DFT results

compound & symmetry & case & functional & result \\
\hline
Li$_2$Mg$_4$O$_5$ & P$\bar{3}$m1, no. 164 & - & the Bethe-Salpeter equation (on r2SCAN's bands) & binding energy of the lowest singlet exciton by the Bethe-Salpeter equation 0.598 eV; height of the first bright exciton above the lowest singlet 0.000 meV; total oscillator strength of the first bright exciton 3.14 per nm³; best-polarised oscillator strength of the first bright exciton 9.4 per nm³; height of the lowest singlet exciton above the lowest triplet 129.5 meV \\
Cl$_6$Cs$_2$CuIn & R3m, no. 160 & - & the Bethe-Salpeter equation (on r2SCAN's bands) & binding energy of the lowest singlet exciton by the Bethe-Salpeter equation 0.483 eV; height of the first bright exciton above the lowest singlet 0.000 meV; total oscillator strength of the first bright exciton 0.30 per nm³; best-polarised oscillator strength of the first bright exciton 0.5 per nm³ \\
FI$_2$Sc & Immm, no. 71 & - & the Bethe-Salpeter equation (on r2SCAN's bands) & binding energy of the lowest singlet exciton by the Bethe-Salpeter equation 0.450 eV; height of the lowest singlet exciton above the lowest triplet 18.8 meV \\
BaOSZn & Cmcm, no. 63 & - & the Bethe-Salpeter equation (on r2SCAN's bands) & binding energy of the lowest singlet exciton by the Bethe-Salpeter equation 0.167 eV; separation of the lowest singlet from the first that isn't dark 0.000 meV; height of the lowest singlet exciton above the lowest triplet 17.1 meV \\
Cs$_2$P$_2$S$_6$ & Immm, no. 71 & gap: G0W0 & the Bethe-Salpeter equation (on r2SCAN's bands) & binding energy of the lowest singlet exciton by the Bethe-Salpeter equation 1.182 eV; height of the first bright exciton above the lowest singlet 910 meV; separation of the lowest singlet from the first that isn't dark 380 meV; total oscillator strength of the first bright exciton 0.30 per nm³; best-polarised oscillator strength of the first bright exciton 0.9 per nm³; height of the lowest singlet exciton above the lowest triplet 199.9 meV \\
sulvanite Cu3NbSe4 & P-43m & - & the Bethe-Salpeter equation (on r2SCAN's bands) & binding energy of the lowest singlet exciton by the Bethe-Salpeter equation 0.367 eV; separation of the lowest singlet from the first that isn't dark 70 meV; height of the lowest singlet exciton above the lowest triplet 137.6 meV \\
GaH$_5$Sr & P4/nmm, no. 129 & - & the Bethe-Salpeter equation (on r2SCAN's bands) & binding energy of the lowest singlet exciton by the Bethe-Salpeter equation 0.331 eV; separation of the lowest singlet from the first that isn't dark 331 meV; height of the lowest singlet exciton above the lowest triplet 15.9 meV \\
AgC$_2$LiO$_6$ & P$\bar{1}$, no. 2 & - & the Bethe-Salpeter equation (on r2SCAN's bands) & binding energy of the lowest singlet exciton by the Bethe-Salpeter equation 0.808 eV; height of the first bright exciton above the lowest singlet 321 meV; separation of the lowest singlet from the first that isn't dark 321 meV; total oscillator strength of the first bright exciton 0.55 per nm³; best-polarised oscillator strength of the first bright exciton 1.6 per nm³; height of the lowest singlet exciton above the lowest triplet 369.9 meV \\